Computed values

With HISS, we obtain for NiSn (P6/mmm) a DOS within ~0.2 eV of EF of 0.449 states/eV per atom.
With GGA-PBEsol, we obtain for InZn₂Ba₄ (#166) a DOS within ~0.2 eV of EF of 0.925 states/eV per atom, a shear modulus (VRH average) of 10.61 GPa, a VRH-averaged elastic modulus E of 26.38 GPa, an elastic constant C11 of 31.74 GPa, an elastic constant C12 of 14.88 GPa and an elastic constant C13 of 6.77 GPa.
With GGA-PBEsol, we obtain for the (001) Ga₆Co₅ surface (#71) (film 6.0 angstroms in thickness) a DOS within ~0.2 eV of EF of 0.732 states/eV per atom.
Calculations on InZr₃ (#194) with HSE06 hybrid DFT yield a DOS within ~0.2 eV of EF of 0.641 states/eV per atom.
With r2SCAN meta-GGA, we obtain for the (11-20) surface of MnIr3 (P-6m2) (6.7 Å film) (remark: doubtful) a DOS within ~0.2 eV of EF of 1.062 states/eV per atom, a degree of spin polarisation around EF of 16.30 % and a maximum site-projected spin moment of 3.874 Bohr magnetons.
Calculations on a (110) thin film of AgPt (~8 Å thick ({100} of the parent cubic lattice), outermost Ag replaced by Au) with GGA-PBEsol yield a DOS within ~0.2 eV of EF of 0.777 states/eV per atom.
Calculations on the (001) NiRu₆Ta₅ surface (#71) (film 12.8 angstroms in thickness) with HSE06 hybrid DFT yield a DOS within ~0.2 eV of EF of 0.409 states/eV per atom.
With HISS, we obtain for GaAuCa₂ (#38) a DOS within ~0.2 eV of EF of 0.653 states/eV per atom and a Fermi velocity averaged over the Fermi surface of 5.451 10⁵ m/s.
Calculations on the (101̄1) SnAu₂Mg₄ surface (#166) (film 11.9 angstroms in thickness) with WC yield a DOS within ~0.2 eV of EF of 0.346 states/eV per atom.
Calculations on AlRuZr (#63) with GGA-PBEsol yield a DOS within ~0.2 eV of EF of 0.569 states/eV per atom, a shear modulus (VRH average) of 70.56 GPa, a VRH-averaged elastic modulus E of 185.4 GPa, a VRH Poisson's ratio of 0.314, a longitudinal sound velocity vl (polycrystalline) of 6.001 km s⁻¹ and a vt (polycrystal) of 3.127 km s⁻¹.
With TM, we obtain for Al₂Y₆N (#225) a DOS within ~0.2 eV of EF of 0.795 states/eV per atom.
With GGA-PBEsol, we obtain for the (101̄0) SnPd₆Sb₂ surface (#189) (film 19.3 angstroms in thickness) a DOS within ~0.2 eV of EF of 0.362 states/eV per atom.
Calculations on CuAgCaSi₂ (#119) with AM05 yield a DOS within ~0.2 eV of EF of 0.284 states/eV per atom.
Calculations on the (100) CrB-type ScSi surface (film 4.0 angstroms in thickness) with HSE06 hybrid DFT yield a DOS within ~0.2 eV of EF of 0.336 states/eV per atom.
Calculations on the (010) Ni₂CoTe₂ surface (#72) (film 10.4 angstroms in thickness) with GGA-PBEsol yield a DOS within ~0.2 eV of EF of 0.745 states/eV per atom.
Calculations on a (110) thin film of Ag₂ZrHf (thickness ≈ 7 Å) with GGA-PBEsol yield a DOS within ~0.2 eV of EF of 0.868 states/eV per atom.
Calculations on the (100) Al₄Ni₃Ti surface (#139) (film 5.8 angstroms in thickness) with HSE06 hybrid DFT yield a DOS within ~0.2 eV of EF of 0.357 states/eV per atom, a degree of spin polarisation around EF of 5.06 % and a maximum site-projected spin moment of 1.504 Bohr magnetons.
With GGA-PBEsol, we obtain for the (001) surface of Ta2W (I4/mmm) (4.9 Å film) (remark: doubtful) a DOS within ~0.2 eV of EF of 0.749 states/eV per atom.
With GGA-PBEsol, we obtain for Sc₅Se₄S (#71) a DOS within ~0.2 eV of EF of 0.584 states/eV per atom, a shear modulus (VRH average) of 45.83 GPa, a VRH-averaged elastic modulus E of 118.2 GPa, a VRH Poisson's ratio of 0.290, a longitudinal sound velocity vl (polycrystalline) of 5.581 km s⁻¹ and a vt (polycrystal) of 3.035 km s⁻¹.
With r2SCAN meta-GGA, we obtain for the (101̄0) PdCrAs surface (#189) (film 16.8 angstroms in thickness) a DOS within ~0.2 eV of EF of 0.300 states/eV per atom, a degree of spin polarisation around EF of 37.30 % and a maximum site-projected spin moment of 3.767 Bohr magnetons.
With r2SCAN meta-GGA, we obtain for Ir₂CaB₂ (#70) a DOS within ~0.2 eV of EF of 0.152 states/eV per atom.
Calculations on the (010) surface of La2AgF8 (C2/m) (5.6 Å film) with r2SCAN meta-GGA yield a DOS within ~0.2 eV of EF of 0.387 states/eV per atom.
With vdW-DF-C09, we obtain for the (112̄0) WTa₃C₃ surface (#160) (film 7.7 angstroms in thickness) a DOS within ~0.2 eV of EF of 0.587 states/eV per atom.
Calculations on the (110) L21 SnPd₂Y surface (film 9.5 angstroms in thickness) with r2SCAN+SOC yield a DOS within ~0.2 eV of EF of 0.593 states/eV per atom.
With r2SCAN meta-GGA, we obtain for the (110) Mn₂CrSi surface (#123) (film 3.9 angstroms in thickness) (remark: doubtful) a DOS within ~0.2 eV of EF of 0.670 states/eV per atom, a degree of spin polarisation around EF of -27.41 % and a maximum site-projected spin moment of 3.273 Bohr magnetons.
With r2SCAN meta-GGA, we obtain for the (112̄0) Sn₂Zn₂LaMg₂ surface (#166) (film 7.0 angstroms in thickness) a DOS within ~0.2 eV of EF of 0.356 states/eV per atom.
With HSE06 hybrid DFT, we obtain for the (110) PdPt₄Ru surface (#123) (film 7.7 angstroms in thickness) a DOS within ~0.2 eV of EF of 0.951 states/eV per atom.
With OFR2, we obtain for V8Al (I4/mmm) a DOS within ~0.2 eV of EF of 1.348 states/eV per atom.
Calculations on D022 Al₃Nb with TM yield a DOS within ~0.2 eV of EF of 0.156 states/eV per atom and a Fermi velocity averaged over the Fermi surface of 2.916 10⁵ m/s.
Calculations on the (001) IrCaO₃ surface (#62) (film 7.9 angstroms in thickness) with GGA-PBEsol yield a DOS within ~0.2 eV of EF of 0.758 states/eV per atom.
With HSE12s, we obtain for the (101) MgBa surface (#123) (film 12.1 angstroms in thickness) a DOS within ~0.2 eV of EF of 0.906 states/eV per atom.
Calculations on a (001) thin film of Ag₈Y₃ (roughly 11 Å in thickness, corresponding to a {210} face of the cubic parent) with GGA-PBEsol yield a DOS within ~0.2 eV of EF of 0.527 states/eV per atom.